| compound | system | method | remark | result |
|---|---|---|---|---|
| β-phase Si3N4 (0001) surface with areal densities of 6.0 NH2/nm² and 6.0 NH/nm² | band of the symmetric N-H stretch of hydrogen-bonded NH2 bonded to Si (one mode per cell) at the reacting site after the step N-H* + Hf(MeCp)2Me(OMe) → N-Hf(MeCp)2(OMe)* + CH4, 1.5 nm² surface cell | GGA-PBEsol | not checked against measurements; the product may have lower forms | infrared intensity (per cell, field normal to the surface) 0.4 km/mol |
| α-cristobalite SiO2(101) with 4.9 single silanols per nm² | band of the Si-O stretch of OH bonded to Si (2 modes per cell) at the reacting site after the step O-HfBr3* + NH3 → O-HfBr2(NH2)* + HBr (earlier: HfBr4 binds at O-H and loses Br as HBr), 1.6 nm² cell | GGA-PBEsol | not checked against measurements; another conformer than in r2SCAN+rVV10; the product may have lower forms | infrared intensity (per cell, field normal to the surface) 32 km/mol |
| HfO2(-111) (monoclinic, hydroxylated, terminal OH 2.3/nm², bridging OH 2.3/nm²) | band of the symmetric Hf-O stretch of O bonded to two Hf and Mo (mixed with the antisymmetric Mo-F stretch of F bonded to Hf and Mo; Hf-O stretch of OH bonded to two Hf; one mode per cell) at the reacting site before the step O-MoF5* + H2O → O-MoF4(OH)* + HF (earlier: MoF6 binds at O-H and loses F as HF), 1.3 nm² surface cell | GGA-PBEsol | not checked against measurements; other bonds also changed, which the equation doesn't show; less sure, as it couples to atoms that were held | infrared intensity (per cell, field normal to the surface) 0.1 km/mol |
| Si(110) covered with hydrogen except at the reacting site | band of the Si-H stretch of SiH bonded to three Si (2 modes per cell) beside the reacting site before the step PH3(g) → PH2* + H* (at two bonded surface atoms (bare Ge and bare Ge)), 1.3 nm² surface cell | GGA-PBEsol | not checked against measurements; rough, from few k-points | infrared intensity (per cell, summed over both in-plane directions) 150 km/mol |
| uncovered (0001) face of ruthenium | band of the antisymmetric C-H stretch of CH3 bonded to C (3 modes per cell) at the reacting site after the step AlMe2(OiPr) → AlMe(OiPr)* + Me*, 1.0 nm² surface cell | GGA-PBEsol | not checked against measurements; the product may have lower forms | infrared intensity (per cell, field normal to the surface) 1.2 km/mol |
| amorphous InGaZnO4 with 6.9 OH/nm² | band of the rock of CH3 bonded to Si (mixed with the antisymmetric Si-C stretch of CH3 bonded to Si; the 3rd highest in wavenumber of 3 such; one mode per cell) at the reacting site before the step O-H* + O-SiMe2(NMe2)* → (O)2SiMe2* + HNMe2 (earlier: SiMe2(NMe2)2 binds at O-H and loses NMe2 as HNMe2), 1.2 nm² surface cell | GGA-PBEsol | not checked against measurements; one small patch, and a learned potential made the glass; rough, from few k-points | infrared intensity (per cell, summed over both in-plane directions) 31 km/mol |